Formula  System  Theory  Remark  Result
anatase TiO2  (001) film at +3% biaxial strain, space group P41212  LDA  not checked against measurements  E(strained) − E(stress-free) 57.9 meV per formula unit; average in-plane stress (tensile positive) 9.3 GPa
β-SiC  Al-for-Si substitution, in the growth that favours it most, with chemical potentials relative to the elements of -0.38 eV for Al and -0.59 eV for Si  r²SCAN with HSE06 band edges  not checked against measurements  formation energy E_f of the defect with charge -1 for a Fermi level at the top of the valence band 2.24 eV; E_form (EF at midgap) 1.13 eV